Calculations on CuIn2S3I (Cm) with r²SCAN+rVV10 yield an energy of formation of -0.6 eV per atom.

With HSE06, we obtain for LiLu(CN2)2 (C2/m) a net moment of 0.0 μB per atom.

Calculations on Ac2CCl2 (R-3m) with r²SCAN+D4 yield a holes' least distance to the next band, among the states near their edge of 0.18 eV, a hole mass in the lightest direction of 1.41 mₑ, a holes' distance to the next band at their edge of 0.26 eV and a mean electron mass within the layers of 0.48 mₑ.

With r2SCAN, we obtain for CsSb3O4I2 (P1) a density of 4.99 g/cm³ and a cohesive energy of 3.48 eV/atom.